DFT results

Li2AsPSe4 in P1, triclinic was studied in PBE, where its mean distance from P to its 3 nearest neighbours equals 2.327 Å.